Computed values

At the r2SCAN level, the lanthanum lead tin oxide La2PbSnO6 (No. 148) shows a frequency of the lowest Γ-point optical mode (negative values denote imaginary frequencies) of 81.49 1/cm. At the LDA level, the lead cadmium tin sulfide PbCdSn2S4 (No. 10) shows a frequency of the lowest Γ-point optical mode (negative values denote imaginary frequencies) of 45.50 1/cm.